| Formula | Space group | Case | Functional | Magnetic moment per atom [μB/atom] |
|---|---|---|---|---|
| magnesium vanadium oxide MgVO3 | Cmcm | (110) face, 14.0 Å film | DFT-PBEsol | 0.2 |